{"compound": "Pt2GeSi", "space_group": "P21/m", "system": "(010) surface, 5.5 Å film", "method": "GGA-PBE", "electronic DOS in a window of about ±0.2 eV centered on the Fermi energy [states/eV per atom]": 0.476}